Calculated properties

PbGePAs [R3m], at 4 GPa by PET-MAD-S 1.6+D3(BJ) (machine-learned potential) -> average volume per atom 25.9 Å3/atom
orthorhombic KScSn₂O₆ [Amm2] by DFT-PBE -> average volume per atom 13.8 Å3/atom